Calculated properties

Calculations on cubic CuIrCoTa (F-43m) with DFT (r2SCAN) yield a mean Bader charge (Ta) of 1.47 e, a mean Bader charge (Co) of -0.13 e, a mean Bader charge (Ir) of -1.39 e and a mean Bader charge (Cu) of 0.04 e.
Calculations on rhombohedral Al7Pd2Sc3 (R-3m) with DFT (r2SCAN) yield a mean interband ε2 from 800 to 2500 nm of 27.
Calculations on triclinic AuZnF5 (P-1) with DFT (r2SCAN) yield a field gradient Vzz (Zn) of -7.90 ×10²¹ V/m², a field gradient's asymmetry (Zn) of 0.21, a quadrupole coupling size (Zn) of 23.3 MHz and a highest NQR line (Zn) of 6.93 MHz.
With r²SCAN+U, we obtain for orthorhombic perovskite CrYbO3 a magnetic moment of 0.00 μB per atom.
With DFT (r2SCAN), we obtain for cubic Au5Sr (F-43m) an absorption of a small sphere in water (400 to 700 nm) of 20 μm²/μm³ and an absorption of a small sphere in water (700 to 1350 nm) of 5.4 μm²/μm³.
Calculations on TiS (P-6m2) with DFT (r2SCAN) yield an elastic constant (C11) of 243 GPa, an elastic constant (C12) of 87.9 GPa, an elastic constant (C13) of 87.6 GPa, an elastic constant (C33) of 350 GPa and an elastic constant (C44) of 144 GPa.
With DFT (r2SCAN), we obtain for Mg2PdZnGa (P21/m) a wavelength (dip in reflectance) of 540 nm and a reflectance (dip in reflectance) of 59 %.
Calculations on tetragonal Tl2Na2OBr2 (I4/mmm) with r²SCAN+rVV10 yield an energy above hull of 85 meV/atom, a cohesive energy of 3.06 eV/atom, a density of 5.75 g/cm³ and a formation energy with spin-orbit coupling of -1.196 eV/atom.